{"compound": "Fe3NiB2", "space_group": "Fmm2", "method": "r2SCAN", "largest atomic magnetic moment [μB]": 2.56, "magnetic polarization J [T]": 1.60, "modulus of the electron spin polarization P(E_F) [%]": 43, "E(lowest non-FM order) − E(FM) [meV per magnetic atom]": 121.3}
{"compound": "FePd₂Pt", "space_group": "P4/mmm, #123", "method": "r2SCAN", "largest atomic magnetic moment [μB]": 3.56, "magnetic polarization J [T]": 0.92, "modulus of the electron spin polarization P(E_F) [%]": 41, "E(lowest non-FM order) − E(FM) [meV per magnetic atom]": 28}